Simulation summary

r2SCAN+rVV10 predicts that orthorhombic Bi2RuO5 (Immm) has a theoretical smallest direct gap of 0.75 eV.
r2SCAN+U predicts that CoF3 (C2/m) has an elastic shear modulus of 26 GPa and a Young's modulus of 64 GPa.
r2SCAN+U predicts that rhombohedral NiHf(BO3)2 (R-3) has a magnetic moment of 0.00 μ_B/atom.
DFT-r2SCAN gives rhombohedral Hf2Mn3SiH3 (R3m) a D_calc of 9.63 g cm⁻³, an energy relative to competing phases of 68 meV per atom, an atomization energy per atom of 4.17 eV/atom and a Fermi-level density of states of 0.41 per eV per atom.